First-principles data

Ta₂NbVO₁₀ (Pm) | PBEsol (remark: doubtful: the cell and its end members may not have kept one structure) | mixing enthalpy with respect to Pmc21 TaNbO₅ and Pmc21 TaVO₅: 9.384 meV atom⁻¹